When Ti_Ga in zinc blende gallium(III) arsenide (F-43m) (charge -1, spin 1, about Td symmetry, nucleus: As with 4 Ga at 2.44 to 2.45 Å, 6.21 Å from the atom with the most spin, mean of 12 alike) is calculated with PBEsol on HSE06 geometries (remark: the isotropic part lacks core polarization; in a test radical the isotropic part was over 25% off the all-electron value), the isotropic ⁷⁵As hyperfine coupling a is 4.44 MHz and the axial ⁷⁵As hyperfine coupling b (A∥ = a + 2b) is 0.27 MHz.